Calculated properties

Task: estimate the r2SCAN meta-GGA result for vacancy-mediated Na diffusion in Ru₂Al₃ in I4/mmm (substitutional on the Ru site, paired with V_Ru).
Answer: magnetic moment of the sodium atom in the minimum-energy configuration 0 Bohr magnetons, ground-state relaxation volume 7.8 Å^3, shortest Na–Al interatomic distance in the most stable configuration 2.63 Å and shortest Na–Ru interatomic distance in the most stable configuration 3.12 Å

Q: What does B3LYP-D4/C-PCM give for the fifth intermediate in the aqueous oxidation of the In-P bond of In(OH)2(H2O)-PH2 (a cluster model of InP) by H2O2 (2 further explicit waters, etchant at 1 mol/L, multistep oxidation; at this point: with the bond whole and a new group other than water on the metal after the oxidant has split)?
A: The distance between the central In and the leaving P is 2.546 Å.

Task: estimate the r2SCAN on r2SCAN+rVV10 geometries result for a Cl atom (bonded to Hf of the surface) of reacted HCl (split into Cl (on Hf) and H (on O)) on F-terminated amorphous HfO₂ (6.7 F nm⁻²) (adsorption density 0.84 nm⁻²) (remark: one small patch, and a learned potential made the glass; the surface is metastable, as it has a lower form; other products may be lower).
Answer: Q_Bader of Cl (ground state) -0.70 e, final-state Bader charge of Cl, including the core-hole charge 0.07 e and adsorbate's uptake of Bader electrons in response to core ionisation (overstates the charge transfer) 0.23

Q: What does r2SCAN on HSE06 geometries give for a Ga-on-Hf substitution neighboring a C-on-O substitution in HfZrO₄ in Pc (polar orthorhombic phase, Hf and Zr in alternate (001) planes, charge 0, spin 1/2, on the O site with 2 Hf and 1 Zr at a mean 2.11 Å, about C1 symmetry, nucleus: Zr with 7 O at 2.08 to 2.24 Å, 3.1 Å from the atom with the most spin) (remark: this charge is never the stable one; the isotropic part lacks core polarization; in a test radical the isotropic part was over 25% off the all-electron value)?
A: The ⁹¹Zr dipolar hyperfine term T (A∥ = a_iso + 2T) is -1.64 MHz.

Task: estimate the PBE0-D3(BJ)//ωB97X-D3(BJ) result for the gas-phase dissociative electron attachment e⁻ + Cr(CO)5(NCMe) → Cr(CO)4(NCMe)⁻ (rearranged) + CO (NCMe: acetonitrile) (remark: not checked against measurements; the double hybrid and the other functionals disagree).
Answer: 0 K thermochemical limit for the reaction 0.25 eV

Task: estimate the r2SCAN ΔSCF on r2SCAN+rVV10 geometries result for an N atom (bonded to H and 2 C) of intact adsorbed imidazole on hydroxylated anatase TiO2(001), with 4.7 terminal OH per nm² (coverage 0.78 per nm²) (remark: the real surface's full reconstruction is left out).
Answer: binding energy Eb of the nitrogen 1s level with respect to the vacuum level of the surface without adsorbates (calibrated to one measured line) 407.11 eV

Q: What does r2SCAN meta-GGA give for a Zn atom (bonded to 4 O; 3.53 Å from the defect) at two interstitial H from a split H2 (charge 0; as one H on metal and a hydroxyl; the metals nearest to either H are Zn at 1.6 Å, Zn at 2.4 Å, Zn at 2.4 Å, Zn at 2.5 Å and In at 2.6 Å) in amorphous In-Zn oxide (In:Zn = 1:2) (remark: such values missed their lab check; a learned potential made the glass)?
A: The ⁶⁷Zn NQCC (C_Q) is -26.5 MHz and the ηQ is 0.86.

Task: estimate the HSE06 hybrid DFT result for a S-on-O substitution neighboring a Na-on-Zn substitution in B4 ZnO (charge 0, spin 1/2, about C3v symmetry, nucleus: Zn with 4 O at 1.94 to 2.01 Å, 5.04 Å from the atom with the most spin, mean of 3 alike) (remark: this charge is never the stable one).
Answer: ⁶⁷Zn quadrupolar coupling constant CQ 5.39 MHz, quadrupolar asymmetry parameter ηQ 0.30, spin density integrated over the atom's Voronoi cell 0.002 electrons, Ns↑ − Ns↓ in the atom's PAW sphere -0.001 electrons and d-projected spin magnetization within the atom's PAW sphere 0.002 electrons

Q: What does HSE06 hybrid DFT give for Ce on Y's site in YAl3N4 in Cm (an ordered alloy)?
A: The nearest-neighbour Ce–N distance, charge state +1 is 2.09 Å, the Ce off-site displacement, q = +1 is 0.02 Å, the nearest-neighbour Ce–N distance, charge state 0 is 2.17 Å and the Ce off-site displacement, q = 0 is 0.03 Å.

Task: estimate the HSE06 hybrid DFT result for nitrogen on the oxygen site near the interface of a-Al₂O₃ on a-InGaZn₄O₇ (layer: amorphous InGaZn₄O₇, distance from interface 1: 6.4 Å, bonded atoms: 1 Ga + 1 In + 2 Zn) (remark: one site in one model; a metastable level; includes a wider rearrangement of the stack; not converged with the cell's size; this method missed its lab check).
Answer: (+4/+3) charge transition level above the a-InGaZn₄O₇ VBM 1.19 eV, energy from the +4/+3 transition level up to the amorphous InGaZn₄O₇ CBM 1.28 eV, (+4/+3) charge transition level above the a-Al₂O₃ VBM 0.86 eV, energy from the +4/+3 transition level up to the amorphous Al₂O₃ CBM 4.58 eV, (+3/+2) charge transition level above the a-InGaZn₄O₇ VBM 1.21 eV and energy from the +3/+2 transition level up to the amorphous InGaZn₄O₇ CBM 1.26 eV

Task: estimate the r2SCAN with half a core hole result for an O atom (neighbours Ga at 1.87 Å (which has 5 O), Ga at 1.95 Å (6 O), Ga at 1.98 Å (5 O), Ga at 2.34 Å (4 O); 3.74 Å from the defect) at an O vacancy (charge 0; the missing O was bonded to 3 Ga; nearest metals Ga at 1.5 Å, Ga at 1.6 Å, Ga at 2.2 Å, Ga at 3.1 Å and Zn at 3.5 Å) in gallium zinc oxide (amorphous, 5 Ga per 1 Zn) (broadening = 1 eV, energy calibrated to expt. ZnO peak) (remark: not checked against measurements; a learned potential made the glass).
Answer: O K-edge absorption cross section at the 1st of 4 peaks 1.31 Mb, X-ray absorption cross-section σ at the 2nd of 4 O K-edge peaks 0.89 Mb, oxygen K-edge X-ray absorption cross section at peak 3 of 4 0.88 Mb and maximum cross-section of the 4th of 4 peaks in the O K-edge absorption spectrum 0.52 Mb

Q: What does optB88-vdW//rev-vdW-DF2 give for the reaction Ru(C2H5)Cp(CO)2* + H* → Ru(C2H5)(CO)2* + CpH* on Ru(10-15) precovered with 11.8 H per nm² (cell cross-section 1.69 nm^2) (remark: the same calculation in rev-vdW-DF2 missed its lab check on clean surfaces' barriers; only an estimate, as no saddle converged)?
A: The ETS − EIS, with the reactants adsorbed separately as the initial state is 2.60 eV.